Calculated properties

crystal; case; functional; remark; result
β-Si3N4(0001) (NH2: 6.0 nm⁻², NH: 6.0 nm⁻²); etch step (*N)2(*NH)Si(OH) + HCl(g) → (*N)2(*NH)SiCl + H2O(g) (HCl replacing OH), simulation cell of 1.50 nm²; transition-state theory on HSE06-D3(BJ)//r2SCAN+rVV10; "r2SCAN+rVV10 missed its lab check on barriers; a higher saddle may lie on the way"; "log10 of the elementary-step rate per free surface site in s⁻¹ from the gas at p = 1 Torr and T = 250 °C -12.3; log10 of the elementary-step rate per free surface site in s⁻¹ from the gas at p = 1 Torr and T = 600 °C -6.2"
α-cristobalite SiO2(101) with single silanols (one OH per surface Si) at 4.9 per nm²; "reaction O-Mn(EtCp)* + H2S → O-Mn(SH)* + EtCpH (co-reactant's ligand exchange; following O-H* + Mn(EtCp)2 → O-Mn(EtCp)* + EtCpH; the grafted Mn is bonded to one O and one OH of the surface), A = 1.63 nm² per surface cell"; transition-state theory on rev-vdW-DF2//r2SCAN+rVV10; "r2SCAN+rVV10 missed its lab check on barriers; the products lie above the transition state"; "common logarithm of the barrier-crossing frequency per free site, in s⁻¹, from the gas at 1 Torr and 100 °C 2.2; common logarithm of the barrier-crossing frequency per free site, in s⁻¹, from the gas at 1 Torr and 200 °C 2.2; common logarithm of the barrier-crossing frequency per free site, in s⁻¹, from the gas at 1 Torr and 300 °C 2.2; common logarithm of the barrier-crossing frequency per free site, in s⁻¹, from the gas at 1 Torr and 400 °C 2.2; base-10 logarithm of the rate constant (s⁻¹) at 100 °C, with the adsorbed state as the initial state 6.5; base-10 logarithm of the rate constant (s⁻¹) at 200 °C, with the adsorbed state as the initial state 7.6"
clean InAs(001)-β2(2×4); "reaction CCl4(g) → CCl3* + Cl* (dissociative adsorption; CCl3 goes to the As atom and Cl to the In atom) at a threefold atom at the trench's edge and the dimer atom that it bears (bare In and bare As), 2.96 nm² cell"; transition-state theory on HSE06-D3(BJ)//r2SCAN+rVV10; "r2SCAN+rVV10 missed its lab check on barriers; its electronic state is in doubt"; "common logarithm of the barrier-crossing frequency per free site, in s⁻¹, from the gas at 1 Torr and 400 °C 1.0; common logarithm of the barrier-crossing frequency per free site, in s⁻¹, from the gas at 1 Torr and 550 °C 1.4; common logarithm of the barrier-crossing frequency per free site, in s⁻¹, from the gas at 1 Torr and 700 °C 1.6; base-10 logarithm of the rate constant (s⁻¹) at 400 °C, with the adsorbed state as the initial state 7.1; base-10 logarithm of the rate constant (s⁻¹) at 550 °C, with the adsorbed state as the initial state 8.1; base-10 logarithm of the rate constant (s⁻¹) at 700 °C, with the adsorbed state as the initial state 8.9"
Si(100)-(2×1), with one Cl on each dimer atom; "etch step Cl2(g) → Cl (on the site's neighbour Si) + Cl (on the site's own Si), with the surface's Si-Si parted (the first reaction of Cl2 near the Si-Si back bond of (*O)(*Si)(*SiCl)SiCl; O inserted in one of its back bonds), 1.18 nm² cell"; transition-state theory on rev-vdW-DF2//r2SCAN+rVV10; "r2SCAN+rVV10 missed its lab check on barriers; another bond may react more easily"; "log10 of the elementary-step rate per free surface site in s⁻¹ from the gas at p = 1 Torr and T = 25 °C -2.4; log10 of the elementary-step rate per free surface site in s⁻¹ from the gas at p = 1 Torr and T = 250 °C -0.3; log10 of the elementary-step rate per free surface site in s⁻¹ from the gas at p = 1 Torr and T = 600 °C 1.0; log10 of the forward rate constant (s⁻¹) at 25 °C, starting from the adsorbed reactant 4.2; log10 of the forward rate constant (s⁻¹) at 250 °C, starting from the adsorbed reactant 7.4"
otherwise H-saturated 4H-SiC(000-1); reaction H2O(g) → OH* + H* (dissociative adsorption) at two neighbouring top atoms (bare C and bare C), A = 0.98 nm² per surface cell; transition-state theory on rev-vdW-DF2//r2SCAN+rVV10; "r2SCAN+rVV10 missed its lab check on barriers; a lower path may exist; a spin crossing wasn't calculated"; "common logarithm of the barrier-crossing frequency per free site, in s⁻¹, from the gas at 1 Torr and 1100 °C 2.3; common logarithm of the barrier-crossing frequency per free site, in s⁻¹, from the gas at 1 Torr and 1350 °C 2.6; common logarithm of the barrier-crossing frequency per free site, in s⁻¹, from the gas at 1 Torr and 1600 °C 2.8"
otherwise H-covered diamond(111); reaction H(g) + CH3* → CH4(g) (abstraction by a radical) at a surface C atom, a neighbouring C bears H, 0.88 nm² cell; transition-state theory on ωB97M-V//r2SCAN+rVV10 with a CCSD(T) cluster correction; r2SCAN+rVV10 missed its lab check on barriers; "common logarithm of the barrier-crossing frequency per free site, in s⁻¹, from the gas at 1 Torr and 700 °C -1.6; common logarithm of the barrier-crossing frequency per free site, in s⁻¹, from the gas at 1 Torr and 900 °C -0.4; common logarithm of the barrier-crossing frequency per free site, in s⁻¹, from the gas at 1 Torr and 1100 °C 0.5"
adsorbate-free InP(110); "reaction AsH3(g) → AsH2* + H* (dissociative adsorption; AsH2 goes to the In atom and H to the P atom) at two top atoms that face each other across a trough (bare In and bare P), in-plane supercell area of 1.47 nm²"; transition-state theory on RPBE//r2SCAN+rVV10; r2SCAN+rVV10 missed its lab check on barriers; "common logarithm of the reaction rate in s⁻¹ per open site under 1 Torr of reactant gas at 400 °C 0.8; common logarithm of the reaction rate in s⁻¹ per open site under 1 Torr of reactant gas at 550 °C 1.2; common logarithm of the reaction rate in s⁻¹ per open site under 1 Torr of reactant gas at 700 °C 1.5"
adatom-reconstructed clean Ge(111)-2×2; "reaction GeH3CH3(g) → GeH2CH3* + H* (dissociative adsorption; GeH2CH3 goes to the Ge rest atom and H to the Ge adatom) at an adatom and the nearest rest atom (bare Ge and bare Ge), A = 1.66 nm² per surface cell"; transition-state theory on RPBE//r2SCAN+rVV10; "r2SCAN+rVV10 missed its lab check on barriers; a lower path may exist"; "common logarithm of the barrier-crossing frequency per free site, in s⁻¹, from the gas at 1 Torr and 300 °C -9.2; common logarithm of the barrier-crossing frequency per free site, in s⁻¹, from the gas at 1 Torr and 400 °C -7.6; common logarithm of the barrier-crossing frequency per free site, in s⁻¹, from the gas at 1 Torr and 500 °C -6.4"
anatase TiO2(101), fluorinated, with 5.2 terminal F and 5.2 bridging F nm⁻²; etch step *TiF + HCl(g) → *TiF-Cl + H (on 1 O), where Cl is shared with Ti (HCl splitting its H-Cl bond), at a site with one Ti that starts bonded to O at 1.86, O at 1.93, O at 1.93, O at 1.96, O at 2.00 and F at 1.98 Å, 1.16 nm² cell; transition-state theory on rev-vdW-DF2//r2SCAN+rVV10; "not checked against measurements; a lower path may exist"; "log10 of the elementary-step rate per free surface site in s⁻¹ from the gas at p = 1 Torr and T = 25 °C -28.1; log10 of the elementary-step rate per free surface site in s⁻¹ from the gas at p = 1 Torr and T = 250 °C -15.1; log10 of the elementary-step rate per free surface site in s⁻¹ from the gas at p = 1 Torr and T = 600 °C -8.2; log10 of the forward rate constant (s⁻¹) at 25 °C, starting from the adsorbed reactant -21.5; log10 of the forward rate constant (s⁻¹) at 250 °C, starting from the adsorbed reactant -7.6"
clean (110)-oriented GaAs surface; "reaction NH3(g) → NH2* + H* (dissociative adsorption; NH2 goes to the Ga atom and H to the As atom) at two bonded surface atoms (bare Ga and bare As), A = 1.35 nm² per surface cell"; transition-state theory on r2SCAN+rVV10; this method missed its lab check on barriers; "common logarithm of the barrier-crossing frequency per free site, in s⁻¹, from the gas at 1 Torr and 400 °C -3.1; common logarithm of the barrier-crossing frequency per free site, in s⁻¹, from the gas at 1 Torr and 550 °C -2.0; common logarithm of the barrier-crossing frequency per free site, in s⁻¹, from the gas at 1 Torr and 700 °C -1.2; base-10 logarithm of the rate constant (s⁻¹) at 400 °C, with the adsorbed state as the initial state -1.7; base-10 logarithm of the rate constant (s⁻¹) at 550 °C, with the adsorbed state as the initial state 1.0; base-10 logarithm of the rate constant (s⁻¹) at 700 °C, with the adsorbed state as the initial state 2.9"
otherwise hydrogen-covered AlN(0001) surface; "reaction In(CH3)3(g) + NH2* → NH(In(CH3)2)* + CH4(g) (exchange with a surface group; the two bonds swap partners) at a surface Al atom, 3/4 ML H, with an H-terminated Al neighbour, 1.00 nm² supercell"; transition-state theory on ωB97M-V//r2SCAN+rVV10; "not checked against measurements; a lower path may exist; other bonds change too; the surface rearranged as it relaxed"; "common logarithm of the barrier-crossing frequency per free site, in s⁻¹, from the gas at 1 Torr and 1100 °C -1.1; common logarithm of the barrier-crossing frequency per free site, in s⁻¹, from the gas at 1 Torr and 1350 °C -0.7; common logarithm of the barrier-crossing frequency per free site, in s⁻¹, from the gas at 1 Torr and 1600 °C -0.5"
InF3(01-12); "ligand transfer F* + SiCl4 → Cl* + SiFCl3, which hands Cl to a top In atom (originally bonded to 6 F; already with 1 Cl in place of as many F), 1.17 nm² cell"; transition-state theory on rev-vdW-DF2//r2SCAN+rVV10; "r2SCAN+rVV10 missed its lab check on barriers; a lower path may exist"; "log10 of the gas-surface reaction rate per open site in s⁻¹ at 1 Torr and 150 °C, gas phase as the initial state -3.2; log10 of the gas-surface reaction rate per open site in s⁻¹ at 1 Torr and 250 °C, gas phase as the initial state -2.3; log10 of the gas-surface reaction rate per open site in s⁻¹ at 1 Torr and 350 °C, gas phase as the initial state -1.7; base-10 logarithm of the forward rate constant in s⁻¹ at 150 °C, with the adsorbed state as the initial state 4.3; base-10 logarithm of the forward rate constant in s⁻¹ at 250 °C, with the adsorbed state as the initial state 5.8; base-10 logarithm of the forward rate constant in s⁻¹ at 350 °C, with the adsorbed state as the initial state 6.8"
Si0.5Ge0.5(100)-(2×1):H surface (one H per dimer atom); "reaction Si-H* + Si2Cl6 → Si-Si(SiCl3)Cl2* + HCl (ligand exchange on a hydrogen-ended surface; SiCl3 = trichlorosilyl), A = 1.22 nm² per surface cell"; transition-state theory on rev-vdW-DF2//r2SCAN+rVV10; "not checked against measurements; one random arrangement of the alloy"; "common logarithm of the barrier-crossing frequency per free site, in s⁻¹, from the gas at 1 Torr and 100 °C -16.2; common logarithm of the barrier-crossing frequency per free site, in s⁻¹, from the gas at 1 Torr and 200 °C -12.6; common logarithm of the barrier-crossing frequency per free site, in s⁻¹, from the gas at 1 Torr and 300 °C -10.2; common logarithm of the barrier-crossing frequency per free site, in s⁻¹, from the gas at 1 Torr and 400 °C -8.5; base-10 logarithm of the rate constant (s⁻¹) at 100 °C, with the adsorbed state as the initial state -9.0; base-10 logarithm of the rate constant (s⁻¹) at 200 °C, with the adsorbed state as the initial state -4.3"